orthorhombic CGe2Si2 (Imm2, no. 44) by PET-OMAD-S (machine-learned potential) -> B0 107 GPa
hexagonal PdYAs (P63mc, no. 186) by PBEsol -> B0 112 GPa
tetragonal Ag2BeI4 (I-42m, no. 121) by GFN1-xTB (tight binding) -> B0 16 GPa
hexagonal PtCu2Ag (P-6m2, no. 187) by EAM (force field) -> B0 107 GPa